Calculated properties

Formula  Symmetry  Theory  Distance to the next valence band of its spin [eV]
CaCuP$_{2}$O$_{7}$  P$\bar{1}$  r2SCAN  0.00